[DFT (PBEsol)] MgTiZn [P4/nmm]: c33 = 106.7 GPa, c44 = 60.76 GPa, VRH Poisson's ratio = 0.245, polycrystalline longitudinal sound velocity = 5.358 km/s, polycrystalline shear wave velocity = 3.115 km/s, Debye characteristic temperature from elastic data = 398.3 K
[DFT (PBEsol)] C3Si5Ge8 [R3m]: c33 = 231.9 GPa, c44 = 58.33 GPa, VRH Poisson's ratio = 0.238, empirically predicted hardness H_V = 9.075 GPa, polycrystalline longitudinal sound velocity = 6.283 km/s, polycrystalline shear wave velocity = 3.683 km/s
[DFT (PBEsol)] Sc3CuGa5 [P-62m]: c33 = 166.2 GPa, c44 = 87.70 GPa, VRH Poisson's ratio = 0.264, polycrystalline longitudinal sound velocity = 5.283 km/s, polycrystalline shear wave velocity = 2.993 km/s, Debye characteristic temperature from elastic data = 388.1 K
[DFT (PBEsol)] Mg3Rh2CuIn3 [P-62m]: c33 = 129.8 GPa, c44 = 45.71 GPa, VRH Poisson's ratio = 0.309, polycrystalline longitudinal sound velocity = 4.599 km/s, polycrystalline shear wave velocity = 2.419 km/s, Debye characteristic temperature from elastic data = 311.9 K
[DFT (PBEsol)] Ta5Ni2 [I4/mmm]: c33 = 293.7 GPa, c44 = 83.38 GPa, VRH Poisson's ratio = 0.352, polycrystalline longitudinal sound velocity = 4.470 km/s, polycrystalline shear wave velocity = 2.136 km/s, Debye characteristic temperature from elastic data = 286.1 K
[DFT (PBEsol)] NbTiN [P31m]: c33 = 427.7 GPa, c44 = 124.8 GPa, VRH Poisson's ratio = 0.284, polycrystalline longitudinal sound velocity = 7.779 km/s, polycrystalline shear wave velocity = 4.270 km/s, Debye characteristic temperature from elastic data = 610.1 K
[DFT (PBEsol)] Sc2Ru3Ir [R-3m]: c33 = 321.1 GPa, c44 = 72.53 GPa, VRH Poisson's ratio = 0.358, polycrystalline longitudinal sound velocity = 5.502 km/s, polycrystalline shear wave velocity = 2.587 km/s, Debye characteristic temperature from elastic data = 344.2 K
[DFT-LDA] Pb3Si5 [I-42m]: c33 = 90.27 GPa, c44 = 43.78 GPa, VRH Poisson's ratio = 0.253, polycrystalline longitudinal sound velocity = 4.176 km/s, polycrystalline shear wave velocity = 2.402 km/s, Debye characteristic temperature from elastic data = 266.4 K